Within PBEsol at r²SCAN's lattice, phosphorus incorporated on the germanium sublattice (P$_{Ge}$) in zinc blende Si$_{0.5}$Ge$_{0.5}$ (ordered alloy phase, tetrahedral (Td) center, charge state +1) is found to have a P–Si separation averaged over 4 neighbours of the defect's phosphorus atom (64-site supercell, single-k-point sampling) of 2.361 Å.